{"formula": "MgAu3Sn", "sg": "Pmmn", "xc": "DFT (r2SCAN)", "absorptive part of the interband relative permittivity at 0.5 eV": 92, "absorptive part of the interband relative permittivity at 0.75 eV": 86, "absorptive part of the interband relative permittivity at 1 eV": 63, "absorptive part of the interband relative permittivity at 1.25 eV": 51, "absorptive part of the interband relative permittivity at 1.5 eV": 31, "absorptive part of the interband relative permittivity at 2 eV": 15}
{"formula": "SrLaAgIn", "sg": "F-43m", "xc": "DFT (r2SCAN)", "absorptive part of the interband relative permittivity at 3 eV": 4.9, "absorptive part of the interband relative permittivity at 5 eV": 5.8}
{"formula": "Ca2Zn3InAl4", "sg": "P-4m2", "xc": "DFT (r2SCAN)", "absorptive part of the interband relative permittivity at 0.5 eV": 22, "absorptive part of the interband relative permittivity at 0.75 eV": 24, "absorptive part of the interband relative permittivity at 1 eV": 24, "absorptive part of the interband relative permittivity at 1.25 eV": 17, "absorptive part of the interband relative permittivity at 1.5 eV": 23, "absorptive part of the interband relative permittivity at 2 eV": 27}
{"formula": "Ca2Ir2Ga3", "sg": "C2/m", "xc": "DFT (r2SCAN)", "absorptive part of the interband relative permittivity at 3 eV": 9.7, "absorptive part of the interband relative permittivity at 5 eV": 6.3}
{"formula": "HfPd6Cu5", "sg": "Cmmm", "xc": "DFT (r2SCAN)", "absorptive part of the interband relative permittivity at 0.5 eV": 55, "absorptive part of the interband relative permittivity at 0.75 eV": 35, "absorptive part of the interband relative permittivity at 1 eV": 24, "absorptive part of the interband relative permittivity at 1.25 eV": 28, "absorptive part of the interband relative permittivity at 1.5 eV": 26, "absorptive part of the interband relative permittivity at 2 eV": 24}
{"formula": "SrPtIn", "sg": "P-62m", "xc": "DFT (r2SCAN)", "absorptive part of the interband relative permittivity at 0.5 eV": 74, "absorptive part of the interband relative permittivity at 0.75 eV": 51, "absorptive part of the interband relative permittivity at 1 eV": 28, "absorptive part of the interband relative permittivity at 1.25 eV": 19, "absorptive part of the interband relative permittivity at 1.5 eV": 19, "absorptive part of the interband relative permittivity at 2 eV": 14}
{"formula": "CoPaON", "sg": "P4/mmm", "xc": "DFT (r2SCAN)", "absorptive part of the interband relative permittivity at 3 eV": 8.3, "absorptive part of the interband relative permittivity at 5 eV": 3.8}
{"formula": "Y2Ga3Al", "sg": "Fmmm", "xc": "DFT (r2SCAN)", "absorptive part of the interband relative permittivity at 3 eV": 15, "absorptive part of the interband relative permittivity at 5 eV": 8.4}
{"formula": "Na5Sr3", "sg": "P4/mmm", "xc": "DFT (r2SCAN)", "absorptive part of the interband relative permittivity at 3 eV": 0.80, "absorptive part of the interband relative permittivity at 5 eV": 0.76}
{"formula": "RuNbO4", "sg": "I41md", "xc": "DFT (r2SCAN)", "absorptive part of the interband relative permittivity at 0.5 eV": 11, "absorptive part of the interband relative permittivity at 0.75 eV": 11, "absorptive part of the interband relative permittivity at 1 eV": 10, "absorptive part of the interband relative permittivity at 1.25 eV": 4.0, "absorptive part of the interband relative permittivity at 1.5 eV": 1.5, "absorptive part of the interband relative permittivity at 2 eV": 5.1}
{"formula": "YGaGe", "sg": "P3m1", "xc": "DFT (r2SCAN)", "absorptive part of the interband relative permittivity at 0.5 eV": 67, "absorptive part of the interband relative permittivity at 0.75 eV": 49, "absorptive part of the interband relative permittivity at 1 eV": 35, "absorptive part of the interband relative permittivity at 1.25 eV": 27, "absorptive part of the interband relative permittivity at 1.5 eV": 23, "absorptive part of the interband relative permittivity at 2 eV": 18}
{"formula": "antiperovskite Sc3TlC", "xc": "DFT (r2SCAN)", "absorptive part of the interband relative permittivity at 3 eV": 17, "absorptive part of the interband relative permittivity at 5 eV": 10}